At the HISS level, C interstitial defect in the vicinity of the nitrided SiO2/4H-SiC{0001} polar-face interface (0.6 Å into the amorphous SiO2 from interface 2, the C face, (000-1), of 4H-SiC against nitrided SiO2, bonded to 1 N + 1 O + 1 Si at charge +2, bonded to 1 N + 1 O + 2 Si at charge -2) (remark: one site in one model; one charge is only metastable; includes a wider rearrangement of the stack; the same calculation in HSE06 missed its lab check) shows a thermodynamic transition level ε(-1/-2) relative to the 4H-SiC valence band maximum of 4.26 eV.